Li_Zn in Zn3Ga2Se6 (R3, #146) (substitution level 1/9) was studied in PET-OMAD-S (machine-learned potential), where its ΔE_sub equals 0.0 eV.

Within DFT-r2SCAN, Pb_Nb in anti-NiAs-type niobium(III) nitride (substitution level 1/18) is found to have a ΔE_sub of 6.6 eV.

Pt_Pd in Ca2Pd2Cu (C2/m, #12) (substitution level 1/12) was studied in PET-OMat-S (machine-learned potential), where its ΔE_sub equals -0.5 eV.

Sb_Bi in Ba3BiO (R-3m, #166) (substitution level 1/7) was studied in r2SCAN+D4, where its ΔE_sub equals -0.3 eV.